DFT results

## amorphous InGaZnO4 (cooled at 3 K/ps), In atom (bonded to 6 O; to 5 O without the defect; 3.53 Å from the defect) at an O vacancy holding one H (charge +1; as H on metal; the missing O was bonded to 2 In, 1 Ga and 1 Zn; nearest metals In at 2.1 Å, Zn at 2.2 Å, Ga at 2.2 Å, In at 2.8 Å and Ga at 3.3 Å)
DFT-r2SCAN results
remark: such values missed their lab check, which had only other elements; a learned potential made the glass; includes a lasting rearrangement of the glass
¹¹⁵In nuclear quadrupole coupling constant (C_Q): 353 MHz
quadrupolar asymmetry parameter ηQ: 0.65